Q: What does r2SCAN+rVV10 give for γ-gallium selenide [R3m]?
A: The negative of the reaction energy for O<sub>2</sub> uptake is 6.38 eV per molecule and the gravimetric O<sub>2</sub> uptake in the first step is 5.4 %.

Q: What does DFT (r2SCAN) give for FePt2Cu [P4/mmm] (species: O2, start: crystal) (remark: the crystal is unstable)?
A: The negative of the reaction energy for O<sub>2</sub> uptake is 4.72 eV per molecule.